Calculated properties

compound, symmetry, system, theory, remark, result
gaseous AlHBr2, -, -, PBE0-D3(BJ), -, Al-H distance (centre to ligand) 1.564 Å; Al-Br distance (centre to ligand) 2.237 Å; intrinsic atomic orbital charge on the central Al 0.81 e; Bader charge on the central Al 2.27 e
SiO2/Si(001) stack, -, O atom (bonded to 1 H at 0.98 Å and 1 Si at 1.60 Å with an angle of 122°; 3.2 Å from the defect's centre; 3.9 Å into the amorphous SiO2 from the interface) at a Si dangling bond (backed by three O) with added NH2 (charge 0; 2.7 Å into the amorphous SiO2 from the interface) in a stack, HSE06 ΔSCF, atoms' shifts narrowly missed their lab check; one small model of the interface, core-level O 1s binding-energy shift (relative to the mean line inside the amorphous SiO2 without the defect) -0.57 eV
CuAu-ordered GaAlAs2, P-4m2, "Ge on As's site, an ordered alloy", HSE06 hybrid DFT, not checked against measurements, highest stable charge 0.00 e; lowest stable charge -1 e
a-In-Zn-O (cation ratio In:Zn = 1:3), -, "In atom (bonded to 5 O and 1 H; to 6 O without the defect; 1.93 Å from the defect) at an O vacancy holding one H (charge +1; as H on metal; the missing O was bonded to 2 In and 2 Zn; nearest metals In at 2.1 Å, Zn at 2.2 Å, In at 2.5 Å, Zn at 2.7 Å and Zn at 2.7 Å)", HSE06 on r2SCAN geometries, "such values missed their lab check, which had only other elements; a learned potential made the glass", quadrupole coupling C_Q of ¹¹⁵In 146 MHz
H_i at the SiO2/GaN interface for both polarities of GaN, -, "in GaN, 5.0 Å from the Ga-face GaN(0001)/SiO2 interface (no. 1), bonded to 1 N for q = +1 and 3 Ga for q = -1", TASK, one site in one model; one charge is only metastable; the same calculation in HSE06 missed its lab check, transition level above valence band of GaN (+1/0) 3.51 eV
"amorphous mixed oxide of indium, gallium and zinc in the atomic proportions 3:1:2", -, "In atom (neighbours O at 2.09, 2.12, 2.15, 2.20 and 2.32 Å; nearest metal Zn at 2.86 Å; 3.5 Å from the defect) at interstitial H (charge +1; as a hydroxyl; nearest metals Zn at 2.3 Å, Zn at 2.5 Å, Zn at 2.5 Å, In at 2.6 Å and In at 2.7 Å)", LAK on r2SCAN geometries, "such values missed their lab check, which had only other elements; a learned potential made the glass", quadrupole coupling C_Q of ¹¹⁵In -167 MHz; field-gradient asymmetry η 0.20
a-In2O3, -, "O atom (neighbours In at 2.07 Å (which has 4 O), In at 2.11 Å (5 O), In at 2.16 Å (6 O); 2.58 Å from the defect) at an O vacancy (charge 0; the missing O was bonded to 3 In; nearest metals In at 1.7 Å, In at 2.1 Å, In at 2.3 Å, In at 3.3 Å and In at 4.0 Å)", HSE06 ΔSCF on r2SCAN geometries, not checked against measurements; a learned potential made the glass; the structure isn't a minimum in HSE06; it may ionize in a larger cell, core-level O 1s binding-energy shift (relative to its element's mean in the defect-free film) -0.19 eV
gaseous Ru(C4H6)(CO)3, -, name: (butadiene)tricarbonylruthenium, binary-encounter-Bethe (BEB) theory on Hartree-Fock orbitals with an ωB97M-V threshold, not checked against measurements; Hartree-Fock's electronic state may differ from DFT's, "electron-impact ionization rate coefficient (Maxwellian electrons, kT = 2 eV) 5.8e-16 m³/s; electron-impact ionization rate coefficient (Maxwellian electrons, kT = 3 eV) 4.1e-15 m³/s; electron-impact ionization rate coefficient (Maxwellian electrons, kT = 5 eV) 2.5e-14 m³/s; electron-impact ionization rate coefficient (Maxwellian electrons, kT = 10 eV) 1.3e-13 m³/s"
wurtzite Al0.75Sc0.25N in which Mg replaces 4.17% of the cations and O replaces 4.17% of the anions, -, "0 GPa, Al34Sc12Mg2N46O2 quasirandom supercell, single configuration", r2SCAN+rVV10, this method missed its lab check, electromechanical coupling kt² 17.7 %
O2* on Ni(111), -, -, detailed balance with unit sticking on RPBE//rev-vdW-DF2, the same calculation in rev-vdW-DF2 missed its lab check on binding energies, log10 of the desorption rate constant in s⁻¹ (200 °C) 7.3; log10 of the desorption rate constant in s⁻¹ (300 °C) 8.9; log10 of the desorption rate constant in s⁻¹ (400 °C) 10.0
"bare, unpassivated (100) TiN", -, "Ta atom (bonded to 5 N, and to N of the surface) of intact adsorbed Ta(NMe2)5, coverage 0.86 × 10¹⁴ cm⁻²", r2SCAN+rVV10, -, shortest bond length Ta-N 2.05 Å; longest bond length Ta-N 2.37 Å; bond length Ta-N (to the surface) 2.22 Å; height above the adsorbate-free surface's top heavy atom 2.4 Å
Au, Fm-3m, Rh replacing Au at the coherent twin interface with (111) twin plane, PBEsol on r2SCAN geometries, not checked against measurements, "segregation energy (on the site nearest the fault plane, negative if bound) 0.071 eV; segregation energy (on the lowest site near the fault, negative if bound) 0.044 eV"